Computed values

formula & space group & system & functional & frequency at 50% cumulative lattice thermal conductivity [cm^-1] & frequency at 90% cumulative lattice thermal conductivity [cm^-1] \\
\hline
V3SrO7 & Pnma & temp. 600 K & r²SCAN+U & 79 & 561 \\
NiSeO3 & Pnma & temp. 300 K & r²SCAN+U & 81 & 196 \\
MnBaAsF & P4/nmm & temp. 600 K & r2SCAN meta-GGA & 52 & 118 \\
CuLa3SiSe7 & P63 & temp. 300 K & r²SCAN+rVV10 & 34 & 80 \\
RhLi4SbO6 & C2 & temp. 300 K & r2SCAN meta-GGA & 67 & 199 \\
K2BaTa2O7 & I4/mmm & at 300 K & r2SCAN meta-GGA & 83 & 297 \\
Cr3C2 & Pnma & temp. 600 K & r2SCAN meta-GGA & 132 & 267 \\
ZnSrSb & C2/m & temp. 600 K & r²SCAN+rVV10 & 38 & 93 \\
MnNiCa3O6 & R-3c & temp. 300 K & r²SCAN+U & 79 & 237 \\
LiB6C & Amm2 & temp. 300 K & r2SCAN meta-GGA & 144 & 352 \\
La3AlCrS7 & P21 & at 600 K & r2SCAN meta-GGA & 31 & 82 \\
GeSi2Se6 & C2/c & at 300 K & r²SCAN+rVV10 & 31 & 105 \\
perovskite MnRbF3 & Pm-3m & temp. 300 K & r²SCAN+U & 109 & 263 \\
half-Heusler NiLuSb & F-43m & temp. 300 K & r2SCAN meta-GGA & 62 & 146 \\
Bi5AgTe8 & F-43m & temp. 300 K & r²SCAN+rVV10 & 15 & 63 \\
Pd3MgO6 & Cmmm & temp. 600 K & r2SCAN meta-GGA & 80 & 286 \\